| crystal | space group | case | experiment | functional | remark | result |
|---|---|---|---|---|---|---|
| ScGaO3 | Pnma | - | - | HSE | - | calculated energy gap 6.2 eV |
| alpha-SnCN2H5I3 | Amm2 | +3% uniaxial strain along [010], other dimensions held | - | mBJ | - | directionally averaged hole effective mass (harmonic mean) 0.149 m_0 |
| Fe1 Nb1 O6 Pb2 | P4/mmm | +1% uniaxial strain along [001] | unstrained PbNb0.5Fe0.5O3 (alloy, rhombohedral perovskite, R3m): density 8.47 g/cm³ (ceramic, 298 K, X-ray density, X-ray diffraction) | GGA-PBE | not the ground state | a-axis lattice constant 3.978 angstrom; lattice constant c 8.285 angstrom; density 8.349 g/cm³; mean NN distance 2.131 angstrom; distance from iron to the closest atom in its first coordination shell 1.989 angstrom; largest Fe–ligand distance in the first coordination shell 2.142 angstrom |
| ordered BaZr0.5Ti0.5O3 | P4/mmm | - | - | GGA-PBE | - | calculated lowest direct band-gap energy E_dir 1.984 eV |